First-principles data

* SrCrF4 (I4/mcm), element: Cr: r2SCAN+U+V mean U by linear response in r2SCAN 5.78 eV, mean V to the ligands by linear response in r2SCAN 2.04 eV